Calculated properties

interfacial Si in the Mo(110)/SiO2(0001) coincidence interface (crystalline SiO2, α-quartz structure, O-terminated), most energetically favourable site, 1 impurity atom per 1.19 nm², cell matching 17:6, misorientation 4.7°, strain on SiO2 -0.9%/-4.3% / DFT (r2SCAN) (remark: an idealized interface, with no sites tried inside the SiO2; the partner has distorted) / nearest O neighbor distance of the Si solute: 1.72 Å / Si solute charge from Bader analysis: 0.37 e / atomic volume of the Si solute (Voronoi): 13.8 Å^3